DFT results

Compound  Case  Functional  Remark  Quadrupole coupling C_Q of ⁷¹Ga [MHz]
amorphous InGaZnO4  Ga atom (bonded to 5 O at 1.91 to 2.01 Å), quenched sample no. 6, free of defects  LAK on r2SCAN geometries  such values missed their lab check; a learned potential made the glass  22.3